First-principles data

crystal  case  functional  remark  result
a-InGaZnO4 obtained at a quenching rate of 270 K ps⁻¹  O atom (of a hydroxyl; neighbours Zn at 2.00 Å (which has 5 O), Ga at 2.05 Å (6 O), In at 2.25 Å (6 O); H at 0.975 Å; 0.97 Å from the defect) at interstitial H (charge -1; as a hydroxyl; nearest metals Zn at 2.5 Å, Ga at 2.8 Å, In at 2.9 Å, Zn at 3.0 Å and Ga at 3.1 Å)  r²SCAN  such values missed their lab check; a learned potential made the glass; metals trap two of the electrons, and in HSE06 such forms are almost never as stable as charge +1; includes a lasting rearrangement of the glass  ¹⁷O quadrupole coupling constant (C_Q) -6.62 MHz; quadrupolar asymmetry 0.14
gaseous MgH(OiPr)⁻  doublet, anion of: hydrido(isopropoxo)magnesium  ωB97X-D3(BJ)  -  ZPE 2.756 eV